Simulation summary

compound	symmetry	functional	result
Hf2TaAu	P4/mmm, No. 123	the learned potential PET-MAD, at its own relaxed structure and not DFT's	equilibrium volume predicted by a machine-learned interatomic potential 19.51 Å^3/atom; MLIP formation energy (MLIP-relaxed structures) -0.275 eV atom⁻¹; MLIP energy above competing phases (MLIP-relaxed structures) 61 meV atom⁻¹
Li2BaGe	Pmmn, No. 59	r²SCAN+rVV10	total magnetic moment per atom 0.00 μ_B/atom